Crystal & Space group & Case & Theory & Remark & Result & expt. \\
\hline
AlAs (aluminum arsenide) & Cmcm & - & RPA@r²SCAN & doubtful: it includes the strain energy of another functional's geometry & E_f -0.28 eV atom⁻¹ & AlAs (F-43m): formation enthalpy -28 kcal/mol \\
ordered GaAs0.2Sb0.8 & I-4 & -0.75% biaxial strain parallel to (110) & DFT (PBEsol) & - & E(ε) − E(0) 1.132 meV atom⁻¹; avg. in-plane stress (+ = tension) -0.807 GPa & - \\
CTe2 & Cmce & at p = 4 GPa & r²SCAN+D3(BJ) & - & bulk modulus 20 GPa & - \\
Cs2KMoF6 (cesium potassium molybdenum fluoride) & Fm-3m & - & DFT (PBEsol) & - & Hill-averaged Poisson ratio 0.306; polycrystalline longitudinal sound velocity 3.672 km/s; transverse wave speed c_T in a polycrystalline solid 1.941 km/s; Debye temperature from elastic wave velocities 241.4 K & - \\
ZnGa2Se4 & Fd-3m & -3% uniaxial strain along [110] & N12 & - & average volume per atom 21.2 A^3/atom & - \\
C6H16O14 & P-1 & -0.5% biaxial strain parallel to (001) & rVV10 & - & electron effective mass 0.67 m0 & - \\
Ir-Cu compound IrCu11 & P-62m & +3% (11-20) biaxial strain, out-of-plane dimension fixed & r2SCAN meta-GGA & - & electronic density of states near the Fermi level (within about 0.4 eV) 0.417 states/eV per atom; avg. in-plane stress (+ = tension) 9.607 GPa & - \\
Co3Pd & P63/mmc & spins alternating (0001) planes & r2SCAN meta-GGA & doubtful & electronic density of states near the Fermi level (within about 0.2 eV) 1.784 states/eV per atom; relative energy (reference: run with ferromagnetic initial moments) 420.7 meV per Co atom & - \\
Ce2CuRuSi2 (cerium copper ruthenium silicide) & P-4m2 & - & mBEEF & - & electronic density of states near the Fermi level (within about 0.2 eV) 1.353 states/eV per atom; near-E_F spin polarization 61.47 %; maximum local spin moment 0.992 μ_B & - \\
K6Fe2O5 (potassium iron oxide) & Cm & +1.6% uniaxial strain parallel to [001] & r2SCAN meta-GGA & - & electron effective mass 0.93 m0 & - \\
Ag3InP2O8 & C2/m & +3% biaxial strain parallel to (001) & HSE06 hybrid DFT & - & calculated energy gap 2.88 eV & - \\
Cu2V2Se3S3 & Pm & - & optB88-vdW & - & electronic density of states near the Fermi level (within about 0.2 eV) 0.589 states/eV per atom & - \\
V-Cr-Mo-Mn compound V2CrMo3Mn6 & I4mm & at p = 3 GPa & MACE-MPA-0 (machine-learned potential) & - & average volume per atom 12.5 A^3/atom & - \\
Ti-Rh-Al compound Ti5Rh4Al & P4/mmm & at the lattice parameters of Ti5Mo4Al & DFT-LDA & - & calculated energy gap 0.00 eV & - \\
V-Mn-Mo compound V4MnMo3 & P4/mmm & P4/mmm ordering, 33% unlike pairs & PET-OMat-S (machine-learned potential) & - & energy relative to the ordered Im-3m structure -3.771 meV atom⁻¹ & - \\
Ba2HgSbBi & Cmc21 & -0.75% biaxial strain in the (001) plane & HSE06 hybrid DFT & - & calculated energy gap 0.26 eV & - \\
Zr2Ti2Fe2As3 (zirconium titanium iron arsenide) & Imm2 & - & r²SCAN+rVV10 & doubtful: it includes the strain energy of another functional's geometry & E_f -0.82 eV atom⁻¹ & - \\
Zr4TaC5 (zirconium tantalum carbide) & I4/m & - & r2SCAN meta-GGA & - & E_f -1.03 eV atom⁻¹ & - \\
CoCu4Ag4 & I4/mmm & - & r2SCAN meta-GGA & not the ground state & calculated energy gap 0.00 eV & - \\
Sc2CuAgO4 & P-6m2 & - & MACE-MPA-0 (machine-learned potential) & - & E_f -2.46 eV atom⁻¹ & - \\
Ti-Co-Ni compound TiCoNi2 & P4/mmm & -1% biaxial strain parallel to (001) & DFT (PBEsol) & - & a-axis length 3.467 Å; c 3.672 Å; mass density 8.433 g/cm3; average distance from each atom to its closest neighbor 2.452 Å; shortest Ti nearest-neighbour distance 2.452 Å; maximum distance from Ti to its first-shell neighbors 2.525 Å & - \\
ZrTiVN3 (zirconium titanium vanadium nitride) & P3m1 & +0.8% biaxial strain parallel to (0001) & r2SCAN meta-GGA & - & a-axis length 3.092 Å; c 7.373 Å; mass density 6.313 g/cm3; average distance from each atom to its closest neighbor 2.144 Å; shortest N nearest-neighbour distance 2.116 Å; maximum distance from N to its first-shell neighbors 2.255 Å & - \\
Fe-Pt-Pd-Mn compound Fe6PtPdMn2 & P4mm & - & DFT (PBEsol) & doubtful & average volume per atom 11.7 A^3/atom & - \\
Mn-Al-Zn compound Mn2AlZn & P4/mmm & - & DFT-LDA & - & average volume per atom 12.0 A^3/atom & - \\
KScBi2O6 (potassium scandium bismuth oxide) & R3 & R3 ordering, 50% unlike pairs & DFT (PBEsol) & - & energy relative to the R3 ordering with 100% unlike pairs -2.920 meV atom⁻¹ & - \\
antiperovskite La3InN & Pm-3m & - & DFT (PBEsol) & - & electronic density of states near the Fermi level (within about 0.2 eV) 0.521 states/eV per atom & - \\
TaNb2WC4 & R-3m & R-3m order with 40% unlike pairs & HSE06 hybrid DFT & doubtful: it includes the strain energy of another functional's geometry & energy relative to the R3m ordering with 20% unlike pairs -2.381 meV atom⁻¹ & - \\
SrPb5Te6 (strontium lead telluride) & C2/m & +3% (001) biaxial strain, out-of-plane dimension fixed & r2SCAN meta-GGA & - & hole eff. mass (directional harmonic avg.) 0.225 m0; E(ε) − E(0) 16.61 meV atom⁻¹; avg. in-plane stress (+ = tension) 2.357 GPa & - \\
MnNiSi4 (manganese nickel silicide) & P4/mmm & - & MACE-MPA-0 (machine-learned potential) & without LO-TO splitting & highest-frequency Γ mode without LO–TO splitting 415 cm⁻¹ & - \\
CaAgGa6 & P4/mmm & at 5 GPa & DFT (PBEsol) & - & average volume per atom 18.2 A^3/atom & - \\
Ba2TiPbO6 (barium titanium lead oxide) & P4/mmm & - & DFT (PBEsol) & - & calculated smallest direct gap 0.533 eV & - \\
TiPtSi (titanium platinum silicide) & P-62m & - & PET-OMat-S (machine-learned potential) & without LO-TO splitting & highest-frequency Γ mode without LO–TO splitting 398 cm⁻¹ & - \\